First-principles data

We ran r²SCAN+rVV10 on Au replacing As in monoclinic As2Se3 in P2_1/c, No. 14 (site 4e (3 × Se, mean bond length 2.43 Å)) and found that its distance from the Au atom to its nearest neighbour, Se (charge +2) is 2.43 Å, its displacement of the Au atom from the lattice site (charge +2) is 1.65 Å, its distance from the Au atom to its nearest neighbour, Se (charge +1) is 2.47 Å, its displacement of the Au atom from the lattice site (charge +1) is 0.41 Å, its distance from the Au atom to its nearest neighbour, Se (charge 0) is 2.41 Å and its displacement of the Au atom from the lattice site (charge 0) is 0.96 Å.